Computed values

Experiment gives Hf5Si3 (P63/mcm) a formation enthalpy of -559 kJ/mol (298 K). We ran DFT (PBEsol) on Hf5Si3 (#193) (compare: mixture) and found that its volume in PBEsol is 18.00 Å³ per atom and its formation energy in PBEsol is -0.806 eV per atom.

When Mg3W2O10 (P-1) is calculated with r2SCAN+U (remark: the magnetic order is undecided), the magnetic moment is 0.07 μB/atom.